DFT results

With HSE06 ΔSCF on r2SCAN geometries, we obtain for substitutional molybdenum on the tungsten site (Mo_{W}) in 2H-WSe2 (2H polytype, at the measured lattice, charge 0, atom: Se with 1 Mo at 2.52 Å and 2 W at 2.52 Å, 2.5 Å from the defect) (remark: such values missed their lab check, which had only other elements) a core-level Se 3d binding-energy shift (relative to the perfect crystal) of -0.05 eV. With r2SCAN+rVV10 on rescaled PBEsol geometries, we obtain for the [010] step on the (100) surface of Al [Fm-3m] (vicinal model: unreconstructed (701), single-height steps, terrace width = 14.1 Å) (remark: this method missed its lab check; not converged with the slab's thickness or the k-mesh) a step formation energy per period of 283 meV and a step formation energy per length of 71.1 meV/Å. Calculations on the reaction Ru(PhEt)(Et-chd) → Ru(PhEt)* + Et-chd (Ru(PhEt)(Et-chd) = (1-ethyl-1,4-cyclohexadiene)(ethylbenzene)ruthenium) at a full inhibitor layer of acetic acid (bound by AcOH + NH2* → C2H3O2* + NH3; 4.3 per nm²) on NH2/NH-terminated amorphous Si3N4 (4.3 NH2/nm², 4.3 NH/nm²) (surface cell area 1.16 nm², p = 10 Pa) with transition-state theory on ωB97M-V//r2SCAN+rVV10 (remark: not checked against measurements; a spectator ligand has slipped on or left its metal; crowded by its periodic images; from a constrained structure, not a true saddle; its edge-sharing tetrahedra may be unusually reactive; one patch of a glass that a learned potential made; the products lie above the transition state; the separated products may be too high; the slab has a lower form; with estimated vibrations) yield a log10 of the net rate per site in s⁻¹, ignoring competing reactions (150 °C) of -18.8, a log10 of the net rate per site in s⁻¹, ignoring competing reactions (250 °C) of -15.1 and a log10 of the net rate per site in s⁻¹, ignoring competing reactions (350 °C) of -12.5. Calculations on [010](101) slip in TiSi [Pnma] (slip between neighbouring atomic layers 1.02 Å apart, cell setting with b < c < a) with LDA on r2SCAN geometries (remark: not checked against measurements) yield a unstable stacking fault energy (relaxed only along the normal) of 3110 mJ/m². Calculations on a C atom (in C3H8AlO2; bonded to 3 H and C; one of 2 alike) of the adsorbed product of the step O-AlMe(OiPr)* + H2O → O-Al(OH)(OiPr)* + CH4 (earlier: AlMe2(OiPr) monomer binds at O-H and loses Me as CH4) on hydroxylated α-Al2O3(0001), with 15.3 bridging OH per nm² (coverage 0.73 per nm²) with r2SCAN on r2SCAN+rVV10 geometries (remark: the product may have lower forms) yield a Bader charge of C (ground state) of 0.01 e, a Bader charge of C (with the core hole, counting its charge) of -1.10 e, an adsorbate's gain of Bader electrons with the core hole (which overstates the charge transfer) of 0.07 and a range of the initial-state C 1s shifts over the like atoms (highest less lowest) of 0.06 eV. With r2SCAN+rVV10, we obtain for one Xe atom in SiO2 (amorphous, low density) (at rest in the lowest-energy site of one cell, centered 3.75 Å from the nearest atom of the pristine glass, shortest contact Xe–O 3.76 Å) (remark: the glass is a bond-switching model) a Bader charge of Xe of 0.02 e, a largest displacement of an atom of the glass of 0.01 Å and a strain energy of the glass of 0.00 eV. Calculations on the gas-phase dissociative ionization e⁻ + InH3(NHMe2) → InH2(NHMe2) + H⁺ + 2 e⁻ with CCSD(T)//ωB97X-D3(BJ) (remark: not checked against measurements) yield a thermochemical threshold energy at 0 K of 16.79 eV. Calculations on the MoO(HCl)(NH2) adsorbate on the mixed molybdenum/nitrogen termination of beta-Mo2N(001) with rev-vdW-DF2 (remark: some starts fell apart, so it may be short-lived) yield a N-H bond length within the adsorbate of 1.03 Å and a Mo-O bond length within the adsorbate of 1.80 Å. Calculations on Ca-substituted wurtzite ZnO (8.33% cation-site substitution) ((0001) film, -3% epitaxial strain, one Zn44Ca4O48 SQS supercell, single-domain state) with DFT-PBEsol (remark: the same calculation in r2SCAN+rVV10 missed its lab check) yield a piezoelectric constant d33,f of a clamped film (along its normal) of 3.73 pm/V. With PBEsol on r2SCAN geometries, we obtain for tungsten diffusion by exchange with a vacancy in Ti5Si3 [P63/mcm] (Ti-site substitutional–vacancy pair, vacancy also on the Ti site) (remark: not checked against measurements) a solute-vacancy binding energy (positive if they attract) of 0.05 eV. Calculations on the gas-phase ion-pair formation e⁻ + InMe2(SH) → InMe2⁺ + SH⁻ + e⁻ with CCSD(T)//ωB97X-D3(BJ) (remark: not checked against measurements) yield a thermochemical threshold energy at 0 K of 7.02 eV. Calculations on interstitial Hf in monoclinic HfO2 [P21/c] (net spin 0 μB at charge 0 and 1 μB at charge -1) with HISS (remark: a lower electronic state was found; the host also self-traps holes; such values missed their lab check) yield a vertical emission energy if radiative (hole capture at charge -1) of 5.16 eV.